zinc indium nitride (ZnIn3N4) (space group P-43m, cubic) by r²SCAN+rVV10 → ħω_p,a 3.17 eV, plasma frequency for light polarized along b 3.17 eV, plasma frequency ωp along c 3.17 eV, intraband plasma frequency maximised over crystal directions 3.17 eV
sodium cadmium phosphide (Na4CdP2) (space group Pmn21, orthorhombic) by hybrid DFT (HSE06) → calculated energy gap 0.7 eV
intermetallic ThPt15In2Sn2 (space group R-3m, rhombohedral) by DFT (r2SCAN) → volumetric mass density 17.97 g/cc, decomposition energy (negative if stable) 30 meV per atom, cohesion energy 5.67 eV per atom, DOS at the Fermi level 0.49 per eV per atom
LiSrPO4 (space group P63) by r²SCAN, of the electrons alone, at long wavelengths → linear birefringence 0.002, n 1.614
yttrium indium rhodium oxide (Y3InRh4O12) (space group R3, rhombohedral) by DFT (r2SCAN) → magnetization M 0.0 μB/atom
SrGdTiVO6 (space group P21, monoclinic) by hybrid DFT (HSE06) → calculated smallest direct gap 1.51 eV
potassium calcium vanadium oxide (KCaVO4) (space group P21/c, monoclinic) by hybrid DFT (HSE06) → calculated energy gap 5.7 eV
intermetallic TiAgIn (space group F-43m, cubic) by DFT (r2SCAN) → B0 98 GPa
LaBiOSe2 (space group R-3m), temperature: 300, grain: 50 by r²SCAN+rVV10 → phonon thermal conductivity along the c axis at 300 K from r2SCAN Boltzmann transport calculations 1.17 W/(m·K), fraction of lattice thermal conductivity κL retained in 50 nm grains at 300 K in r2SCAN with van der Waals interactions 57 %
SbSe2 (space group C2/m) by DD-r²SCANH with spin-orbit coupling → calculated energy gap 1.1 eV
Mg4Ti3O10 (space group P-1) by DFT (r2SCAN) → B0 171 GPa
intermetallic RuInGa2 (space group P21/c, monoclinic), temperature: 300, carriers: holes, doping: 19 by DFT (r2SCAN) → AMSET peak σS² along the most favorable axis divided by σS² along the least favorable axis at equal p-type doping and 300 K 2.3, ZT_max (p-type, T = 300 K, κph assumed) 0.53, valence-band deformation potential 1.6 eV, ε_inf specified in the AMSET settings 19.1
MgCN2 (space group R-3m, rhombohedral) by r²SCANh → heat of formation -0.8 eV per atom; vs experiment: formation enthalpy = -61 kcal/mol (298 K)
iron nickel boride (FeNiB2) (space group Pmc21, orthorhombic) by revTPSS → heat of formation -0.4 eV per atom
In4Ga3N7 (space group P31) by DFT (r2SCAN) → B0 160 GPa
Mn5SiO12 (space group Cmmm, orthorhombic) by r²SCAN+U → B0 257 GPa
Hf2ZrN (space group Cmmm) by DFT (r2SCAN) → heat of formation -1.1 eV per atom
Li4Cu8GeSi3 (space group Pm-3m, cubic) by DFT (r2SCAN) → magnetization M 0.0 μB/atom
niobium boride (Nb3B2) (space group P4/mbm, tetragonal) by phonons alone in r²SCAN, at 300 K → conduction-electron mean free path at 300 K calculated with r2SCAN plus any correction for spin-orbit interaction 17.5 nm, intrinsic (phonon-limited) resistivity ρ at 300 K 8.96 μΩ cm; vs experiment: resistivity = 45 μΩ cm (300 K)
BiSbCl6 (space group Pmn21, orthorhombic) by DFT (r2SCAN) → magnetization M 0.0 μB/atom
Sc7B8O3 (space group P-3m1) by DFT (r2SCAN) → r2SCAN electron-phonon resistivity at 300 K in the lowest-resistivity direction, including any SOC correction 21.03 μΩ cm
intermetallic V2TcFe (space group Fm-3m, cubic) by G0W0 from r²SCAN → G0W0 quasiparticle lifetime of electrons 2 eV above the Fermi level 5.0 fs, mean free path for inelastic scattering of 2 eV electrons at the G0W0 level 1.0 nm, mean free path for inelastic scattering of 5 eV electrons at the G0W0 level 1.1 nm, hot-hole lifetime at 2 eV (G0W0) 8.2 fs, G0W0 hole inelastic mean free path at 2 eV 2.6 nm
magnesium cobalt oxide (Mg20CoO21) (space group P-3m1, trigonal) by r²SCAN+U → mean atomic volume 9 Å^3/atom
lanthanum beryllium silicide (LaBeSi) (space group P63/mmc, hexagonal) by DFT (r2SCAN) → shear modulus 70 GPa, Young's modulus 164 GPa